In2PAs [Cm], Se substituting for P (site 1 of 4), 1 in 8 by r2SCAN meta-GGA => lattice parameter along the a axis 14.19 Å, unit cell dimension b 4.277 Å, cell length c 14.79 Å, average distance from the dopant site to its 4 nearest neighbors 2.744 Å, relative change in mean atomic volume 1.963 %
La$_3$HfSb$_5$ [P6$_3$/mcm, No. 193], Y at the La position ($\mathrm{Y_{La}}$), 1 out of 12 by DFT (PBEsol) => substitutional energy 0.49 eV
Nb$_2$CSb(11-20) surface [R-3m, No. 166], thickness t = 6.5 Å by r2SCAN+SOC => work function 4.05 eV
Hf$_3$Ti$_2$In$_3$ [P6$_3$/mcm, No. 193], Mg at the In position ($\mathrm{Mg_{In}}$), doped with 8.33% magnesium by r2SCAN+SOC => density of states N(E) averaged over approximately E$_F$ ± 0.4 eV 1.024 states/eV per atom
CdS (cadmium(II) sulfide) [R3m, No. 160], (11-20) slab, thickness t = 8.2 Å by SevenNet-0 (machine-learned potential) => surface energy 0.34 J/m²
MnPd$_{14}$Cu [P4/mmm, No. 123] by r2SCAN meta-GGA => density of states N(E) averaged over approximately E$_F$ ± 0.4 eV 1.146 states/eV per atom, DOS spin polarization near E$_F$ -16.49 %, highest spin magnetic moment among all atomic sites 4.258 μB
CoNi$_5$Cu$_4$ [P4/mmm, No. 123] by WC => density of states N(E) averaged over approximately E$_F$ ± 0.2 eV 1.116 states/eV per atom, DOS spin polarization near E$_F$ -32.88 %, highest spin magnetic moment among all atomic sites 1.671 μB
InGa5P2As4 [Pm] by HSE06 hybrid DFT => calculated energy gap 1.45 eV
TiSn$_3$S$_4$Se$_4$ [Pm, No. 6], Al at the Sn position ($\mathrm{Al_{Sn}}$) (site 3 of 3), 1 out of 6 by PET-OMAD-S (machine-learned potential) (remark: doubtful: it includes the strain energy of another functional's geometry) => substitutional energy -0.68 eV
TaMo$_3$Se$_6$Te$_2$ [P1, No. 1], neutral Se vacancy ($\mathrm{V_{Se}}$) (site 5 of 6), 24-atom cell, μ$_i$ = μ$_i$(pure element) by r2SCAN+rVV10 => formation enthalpy 2.84 eV
Mn4GaGe [Cmcm] by HISS => density of states N(E) averaged over approximately E$_F$ ± 0.4 eV 0.229 states/eV per atom, DOS spin polarization near E$_F$ 5.27 %, highest spin magnetic moment among all atomic sites 4.325 μB
Sc$_3$ZrPd$_{12}$ [P4/mmm, No. 123], neutral antisite Zr on the Pd sublattice ($\mathrm{Zr_{Pd}}$) (site 2 of 5), 32-atom cell, μ$_i$ = μ$_i$(pure element) by r2SCAN meta-GGA => formation enthalpy 1.87 eV
CeSbTe(101) surface [P4/nmm, No. 129], thickness t = 7.8 Å by r2SCAN meta-GGA => magnetic moment per atom 0.33 μB per atom
LaCo$_4$B$_4$(001) surface [P4$_2$/n, No. 86], thickness t = 3.8 Å by r2SCAN meta-GGA => work function 4.27 eV
Hf$_6$CN$_2$(11-20) surface [P-31m, No. 162], thickness t = 8.3 Å by rev-vdW-DF2 => work function 3.51 eV
La3BiO6 [R-3], Pr substituting for La, 1 in 12 by r2SCAN meta-GGA => M$_{tot}$ per cell 2 μB, highest spin magnetic moment among all atomic sites 1.900 μB